DFT results

[AM05] ZrTaSiGe [Pmm2], at 4 GPa: average DOS within approximately ±0.2 eV of the Fermi level = 0.436 states/eV per atom
[DFT-PBE] tetragonal NaLaMn2O6 [P4/mmm], NSP calculation: average DOS within approximately ±0.2 eV of the Fermi level = 0.755 states/eV per atom